DFT results

Compound; Method; Dopant segregation energy referenced to the bulk [eV]; ΦBn shift [eV]
P for Ge in the film (site 3, with 4 Ti, 2 Ge and 1 Si as neighbours) at a contact of amorphous Ti0.50(Si,Ge)0.50 on Si0.5Ge0.5, sample 4; HSE06+SOC; -1.37; -0.0799